Simulation summary

Compound; Symmetry; System; Theory; Shortest Zr–P separation, defect charge 0 [Å]; off-center distance of the Zr dopant, charge state 0 [Å]; Shortest Zr–P separation, defect charge -1 [Å]; off-center distance of the Zr dopant, charge state -1 [Å]
InAlP2; P-4m2; Zr on Al's site; DFT (r2SCAN); 2.54; 0.01; 2.56; 0.02